Within DFT (r2SCAN), tin-site bismuth (site 2 of 2) in Sn$_{2}$GeSiO$_{8}$ (space group Imm2) (1/8 substitution) is found to have a lattice constant a of 6.436 Å, a lattice constant b of 6.514 Å, a lattice constant c of 6.020 Å, a mean distance from the doped site to its 6 nearest neighbours of 2.152 Å and a change in volume per atom of 1.882 %.
Within DFT (r2SCAN), aluminum-site tin in SrGa$_{3}$Al$_{4}$ (space group P4/mmm) (1/16 substitution) is found to have a density of states within about 0.4 eV of the Fermi level of 0.255 states/eV per atom.
Within r2SCAN+rVV10, a neutral vacancy on the thallium sublattice in Rb$_{4}$TlF$_{5}$ (space group I4) (40-atom supercell) is found to have a net spin moment of the cell of 1 μB and a largest spin moment on one atom of 0.278 μB.
A neutral vacancy on the strontium sublattice in Sr$_{2}$Rh$_{4}$BiSb$_{3}$ (space group C222) (30-atom host supercell, chemical potentials taken from the elemental phases) was studied in DFT (LDA) (remark: doubtful: it includes the strain energy of another functional's geometry), where its defect formation energy equals 4.2 eV.
Mo$_{2}$V$_{2}$S$_{5}$Se$_{3}$ (space group Pm) was studied in r2SCAN+D3(BJ), where its lattice constant a equals 5.585 Å, its lattice constant b equals 3.218 Å and its lattice constant c equals 12.26 Å.
Within DFT (r2SCAN), a neutral La-on-Pd antisite in LaPd2O4 (space group I41/a) (28-atom cell) is found to have a mean outward shift of the defect site's first shell of neighbours of 0.302 Å and a largest shift of a host atom of 0.348 Å.
Within r2SCAN+rVV10, platinum-site niobium in TiSnPt$_{2}$Se$_{8}$ (space group P$\bar{1}$) (1/4 substitution) is found to have a lattice constant a of 3.650 Å, a lattice constant b of 6.463 Å, a lattice constant c of 12.28 Å, a mean distance from the doped site to its 6 nearest neighbours of 2.635 Å and a change in volume per atom of 2.294 %.
Within DFT-PBEsol, the ScIrGa (10$\bar{1}$0) surface (space group P$\bar{6}$2m) (thickness t = 18.2 Å) is found to have a work function of 3.6 eV.
A (001) thin film of Au$_{3}$Cu$_{2}$ (t$_{film}$ ≈ 13 Å, surface ∥ parent {111}_tet, Pd replacing the outermost Au) was studied in hybrid DFT (HSE06), where its density of states within about 0.2 eV of the Fermi level equals 0.229 states/eV per atom.
A neutral vacancy on the sulfur sublattice in a sheet of InGa$_{3}$Se$_{3}$S (48-atom supercell) was studied in DFT (r2SCAN) (remark: doubtful), where its ionization potential equals 5.7 eV.
the Mg$_{2}$GeSiO$_{6}$ (010) surface (space group P2$_{1}$/c) (thickness t = 5.0 Å) was studied in HISS, where its calculated smallest direct gap equals 5.524 eV.
Within DFT (r2SCAN), the HfCrAl$_{4}$ (001) surface (space group Pmma) (thickness t = 6.6 Å) is found to have a surface energy of 1.1 J/m².
The (110) surface of RuIr8 (space group I4/mmm) (17.2 Å film) was studied in DFT (r2SCAN), where its surface energy equals 3.1 J/m².
A neutral Ag vacancy (13-fold site) in Mg5Ag5Zn2 (space group C2/m) (36-atom cell) was studied in DFT (r2SCAN), where its mean outward shift of the defect site's first shell of neighbours equals -0.018 Å and its largest shift of a host atom equals 0.110 Å.
Within DFT (r2SCAN), LaNi$_{3}$PtGa$_{6}$ (space group Amm2) is found to have a bulk modulus of 130 GPa.
Within MS1, oxygen-site chlorine (site 3 of 4) in β-Gd$_{2}$Mo$_{3}$O$_{12}$ (space group P$\bar{4}$2$_{1}$m) (1/24 substitution) (remark: doubtful: it includes the strain energy of another functional's geometry) is found to have a substitution energy of 2.8 eV.